Calculated properties

When tetragonal Mn6Hg2CN [P4/mmm, #123] is calculated with SCAN, the density of electronic states g(E) within roughly 0.4 eV on either side of the Fermi level is 0.359 states/eV per atom, the spin polarisation in the vicinity of the Fermi level is -24.82 % and the max. atomic spin moment ms is 3.587 μB.
We ran PBEsol on cubic V3Ni [Pm-3n, #223] (remark: doubtful) and found that its density of electronic states g(E) within roughly 0.4 eV on either side of the Fermi level is 1.243 states/eV per atom.
When tetragonal Mn2NiCuBi2 [P-4m2, #115] is calculated with SCAN, the density of electronic states g(E) within roughly 0.4 eV on either side of the Fermi level is 0.214 states/eV per atom, the spin polarisation in the vicinity of the Fermi level is 49.25 % and the max. atomic spin moment ms is 4.168 μB.
We ran PBE on hexagonal Ta2NbVC4 [P-6m2, #187] (2 + 2 superlattice) and found that its density of electronic states g(E) within roughly 0.4 eV on either side of the Fermi level is 0.736 states/eV per atom, its spin polarisation in the vicinity of the Fermi level is 2.39 % and its max. atomic spin moment ms is 0.649 μB.
When tetragonal PtAu [P4/mmm, #123] (1 + 1 superlattice) is calculated with rSCAN (remark: doubtful), the density of electronic states g(E) within roughly 0.4 eV on either side of the Fermi level is 0.720 states/eV per atom.
When InGaNAs [P3m1] is calculated with WC, the density of electronic states g(E) within roughly 0.4 eV on either side of the Fermi level is 0.095 states/eV per atom.
When tetragonal CoNiAg2Cu4 [P4/mmm, #123] (1 + 1 superlattice) is calculated with r2SCAN (remark: not the ground state), the density of electronic states g(E) within roughly 0.4 eV on either side of the Fermi level is 0.393 states/eV per atom, the spin polarisation in the vicinity of the Fermi level is -20.42 % and the max. atomic spin moment ms is 1.883 μB.
We ran PBE on HfZrW2C2 [P3m1] (2 + 2 superlattice) and found that its density of electronic states g(E) within roughly 0.4 eV on either side of the Fermi level is 0.493 states/eV per atom.